Formula & Symmetry & Functional & Averaged Sb self-IFC [N/m] & Averaged As self-IFC [N/m] & Averaged O self-IFC [N/m] \\
\hline
stibioclaudetite (SbAsO3) & P21/c & r²SCAN+rVV10 & 296 & 399 & 217 \\